Ga₃PtBa (I4mm, No. 107), (1 0 0) surface, film thickness 8.9 Å by HSE (remark: doubtful: it includes the strain energy of another functional's geometry) => E_surf 0.8 J/m²
BiCaO₂I (I4mm, No. 107), (1 0 0) surface, film thickness 9.9 Å by r2SCAN+D3(BJ) => E_surf 0.9 J/m²
Ba₂NH (P3̄m1, No. 164), (112̄0) surface, film thickness 5.8 Å by WC (remark: doubtful: it includes the strain energy of another functional's geometry) => E_surf 0.6 J/m²
Ga₂Cu₄Au₅ (C2/m, No. 12), (1 0 0) surface, film thickness 8.6 Å by DFT-LDA (remark: doubtful: it includes the strain energy of another functional's geometry) => E_surf 1.8 J/m²
ordered AgTe₀.₅SSe₀.₅ (Cmc2₁, No. 36), (0 1 0) surface, film thickness 4.2 Å by GGA-PBEsol => E_surf 0.1 J/m²
ScCr2Te4 (C2/m), (001) surface, 6.1 Å film by SevenNet-0 (machine-learned potential) => E_surf 0.5 J/m²
InBaP (Pnma, No. 62), (1 0 0) surface, film thickness 3.8 Å by PET-OMat-S (machine-learned potential) => E_surf 0.5 J/m²
InAuNi₂Sb (P3m1, No. 156), (112̄0) surface, film thickness 6.3 Å by r²SCAN => E_surf 1.0 J/m²
CdMg₂S₃ (Fdd2, No. 43), (0 1 0) surface, film thickness 12.1 Å by HSE => E_surf 0.5 J/m²
Ag2CuAl (P4mm), (110) surface, 8.5 Å film by vdW-DF3-opt2 (remark: doubtful: it includes the strain energy of another functional's geometry) => E_surf 1.2 J/m²
hexagonal VB₂, (101̄1) surface, film thickness 3.9 Å by r2SCAN+D3(BJ)-ATM => E_surf 2.8 J/m²
AuFeLa₃ (C2/m, No. 12), (0 1 0) surface, film thickness 3.8 Å by WC (remark: doubtful: it includes the strain energy of another functional's geometry) => E_surf 1.0 J/m²
Ti4RhAg (P4/mmm), (110) surface, 4.2 Å film by HSE (remark: doubtful: it includes the strain energy of another functional's geometry) => E_surf 2.1 J/m²
PdRbCsSe₂ (Imm2, No. 44), (1 0 0) surface, film thickness 7.6 Å by r2SCAN+SOC (remark: doubtful: it includes the strain energy of another functional's geometry) => E_surf 0.6 J/m²
AgCa₂ (I4/mmm, No. 139), (1 0 0) surface, film thickness 3.7 Å by HISS (remark: doubtful: it includes the strain energy of another functional's geometry) => E_surf 0.7 J/m²
PtK₂H₄ (P4₂/mnm, No. 136), (1 0 0) surface, film thickness 11.1 Å by r²SCAN => E_surf 0.3 J/m²
ThNa₂P₂ (P3̄m1, No. 164), (101̄1) surface, film thickness 10.1 Å by r2SCAN-L (remark: doubtful: it includes the strain energy of another functional's geometry) => E_surf 0.6 J/m²
Mg3Y4Bi (R-3m), (11-20) surface, 10.6 Å film by WC (remark: doubtful: it includes the strain energy of another functional's geometry) => E_surf 1.0 J/m²
CaSn2Te3 (P-3m1), (11-20) surface, 8.9 Å film by r²SCAN => E_surf 0.3 J/m²
PdCoSi₄ (R3̄m, No. 166), (112̄0) surface, film thickness 3.9 Å by r²SCAN => E_surf 1.4 J/m²
Mo₃Nb₂Ta (P4/mmm, No. 123), (1 1 0) surface, film thickness 6.8 Å by DFT-LDA (remark: doubtful: it includes the strain energy of another functional's geometry) => E_surf 3.3 J/m²
Cs₂TeCl₄Br₂ (I4/mmm, No. 139), (1 0 0) surface, film thickness 3.8 Å by DFT-LDA (remark: doubtful: it includes the strain energy of another functional's geometry) => E_surf 0.2 J/m²
TiPbO₃ (C2/m, No. 12), (0 1 0) surface, film thickness 3.8 Å by GGA-PBEsol => E_surf 0.4 J/m²
ZnMg₃Ca (P2₁/m, No. 11), (0 1 0) surface, film thickness 6.4 Å by BEEF-vdW (remark: doubtful: it includes the strain energy of another functional's geometry) => E_surf 0.7 J/m²
GaCoMo (F4̄3m, No. 216), (1 1 0) surface, film thickness 7.9 Å by GGA-PBEsol => E_surf 2.7 J/m²
TaFeGe (Pnma), (010) surface, 3.8 Å film by MACE-MPA-0 (machine-learned potential) => E_surf 1.9 J/m²
Zn₄La (Cmcm, No. 63), (1 0 0) surface, film thickness 9.4 Å by r2SCAN+SOC (remark: doubtful: it includes the strain energy of another functional's geometry) => E_surf 1.1 J/m²
Ag₈As (I4/mmm, No. 139), (1 0 0) surface, film thickness 8.7 Å by HSE (remark: doubtful: it includes the strain energy of another functional's geometry) => E_surf 0.8 J/m²
AlIn₂N₂As (Imm2, No. 44), (1 0 0) surface, film thickness 7.3 Å by r2SCAN+SOC => E_surf 1.0 J/m²
NbGaO₄ (Pnc2, No. 30), (0 1 0) surface, film thickness 7.0 Å by GGA-PBEsol => E_surf 1.7 J/m²
WHfN (P3m1, No. 156), (112̄0) surface, film thickness 7.8 Å by GGA-PBEsol => E_surf 2.7 J/m²
Ga₅MnSc₆ (Immm, No. 71), (0 0 1) surface, film thickness 6.9 Å by HISS (remark: doubtful: it includes the strain energy of another functional's geometry) => E_surf 1.4 J/m²